DFT-HSE06 predicts that Cs₅F₄I (space group C2/m) has a mean I-site bond distance (CN = 6) of 3.865 Å.